Crystal; Symmetry; System; Method; Remark; Result
GaN; -; pair made of Cd on the Ga site and Cd on the Ga site (CdGa–CdGa), μ_tot(q = +1) = 3 μB, μ_tot(q = 0) = 2 μB; DFT-r2SCAN; "the spin is unsure; one charge would lose its carrier to a band; this method missed its lab check"; "E(+/0) - E_VBM -0.17 eV; E_CBM - E(+/0) 2.53 eV"
pristine anatase TiO2(101); -; Cl atom (bonded to Si) of intact adsorbed SiHCl3, θ = 0.86 nm⁻²; r2SCAN ΔSCF on r2SCAN+rVV10 geometries; "not checked against measurements; at best metastable, as a reacted form is lower"; "Cl 2p3/2 binding energy minus that of Cl bonded to Si in gaseous SiHCl3 -0.45 eV; initial-state term of ΔE_B(Cl 2p3/2) relative to Cl attached to Si in SiHCl3 gas 0.53 eV; final-state term of ΔBE(Cl 2p3/2) vs. gas-phase SiHCl3 (reference Cl bonded to Si) -0.98 eV"
pristine (111) facet of Ni; -; ordered monolayer of the phosphonic acid C6H7O3P (R-PO(OH)2 → RPO3H* + ½ H2, R = phenyl), surface density 4.81 molecules per nm², 2 in each cell; optB88-vdW on rev-vdW-DF2 geometries; not checked against measurements; SAM formation energy per molecule vs the unfunctionalized surface and gas-phase precursor (negative if exothermic) -1.98 eV
Ge; -; S–vacancy pair (SGe–VGe), at the measured lattice, charge -1, spin 1/2, about Cs symmetry, nucleus: Ge with 4 Ge at 2.46 to 2.53 Å, 2.53 Å from the atom with the most spin, mean of 2 alike; DFT-HSE06; "probably depends on the cell's size; sensitive to the k-mesh"; "Voronoi spin population of the atom 0.070 electrons; s-orbital spin population in the atom's PAW sphere 0.008 electrons; N_p↑ − N_p↓ in the atom's PAW sphere 0.032 electrons; d-orbital spin population in the atom's PAW sphere 0.002 electrons"
reaction MoI4(gas) + 4 SiH3N(CH3)2(gas) ⟶ MoSi2(solid) + 4 CH3NCH2(gas) + 2 SiI2(gas) + 8 H2(gas); -; -; ωB97M-V with measured sublimation enthalpies and rev-vdW-DF2's formation energy of the solid; this method missed its lab check; ΔH_rxn(298 K) 3.93 eV
polar orthorhombic (Pca21) HfO2 with Sr on 3.12% of the cation sites and compensating vacancies on 1.56% of the O sites; -; clamped to the polar phase's (001) plane at +2% biaxial strain, in its own lowest orientation, one quasi-random Hf31SrO63 cell; DFT (LDA); not checked against measurements; "pseudocubic short-axis length 4.921 Å; middle pseudocubic lattice parameter 5.082 Å; longest pseudocubic axis 5.297 Å"
Al7ScN8; Cm; Mn on the Al site (MnAl), ordered alloy, Wyckoff position 2a, coordinated by 4 N at an average distance of 1.91 Å; r2SCAN with HSE06 band edges; "such peaks were too low in GaN; this method missed its lab check on levels"; emission peak energy for radiative electron capture in charge state 0 1.99 eV
RhH(CO)4 + NH2 → Rh(CO)4 + NH3 (abstraction, gas phase); -; -; transition-state theory with Eckart tunneling on ωB97M-V//ωB97X-D3(BJ); "not checked against measurements; overstated, as the saddle lies below the reactants"; "log10 of the reaction efficiency k/k_coll at 100 °C in the high-pressure limit -3.2; log10 of the reaction efficiency k/k_coll at 200 °C in the high-pressure limit -3.3; log10 of the reaction efficiency k/k_coll at 300 °C in the high-pressure limit -3.3; log10 of the reaction efficiency k/k_coll at 400 °C in the high-pressure limit -3.3"
aqueous species As(H2SiO4)(OH)2⁻; -; "trigonal pyramidal, singlet, ligand bound by 1 O, protonated at O ×2; ligand, in any protonation state: silicate"; ωB97M-V/SMD//B3LYP-D4 with no outer waters; -; "Wiberg bond order between arsenic and the coordinating oxygen of the ligand 0.79; lowest As–OH WBI 0.75; maximum arsenic–hydroxide bond order (Wiberg) 0.84"
single Ni adatom at a triangular-microfacet step edge (B step) on the (111) face of Al; -; -; transition-state theory on RPBE with r2SCAN+rVV10's prefactor; "the same calculation in r2SCAN+rVV10 missed its lab check on barriers; the adatom is metastable, as it's lower once it enters or rearranges the surface; only a scale, as the barrier is under 3 kT"; "terrace hopping rate per path at 250 °C 1.8e+11 s⁻¹; terrace hopping rate per path at 400 °C 3.5e+11 s⁻¹"
gas-phase ion-pair formation e⁻ + InMe(NEt2) → InMe⁻ + NEt2⁺ (rearranged) + e⁻; -; -; CCSD(T)//ωB97X-D3(BJ); not checked against measurements; reaction threshold energy from thermochemistry at 0 K 6.06 eV
amorphous InGaZnO4; -; reaction Zn-O + CH3OH → Zn-OCH3 + H-O of one molecule with one Zn-O bond, at one 1.97 Å bond picked for a low transition state, with the attacked Zn bonded to 4 O, and the leaving O to 2 Zn and 2 In at angles of 84°, 113° and 166° to the bond; PBE0-D3(BJ) on r2SCAN+rVV10 geometries; "a learned potential made the glass; the highest of 2 saddles; a higher saddle may lie on the way"; calculated band gap E_g at Γ for the transition structure 3.35 eV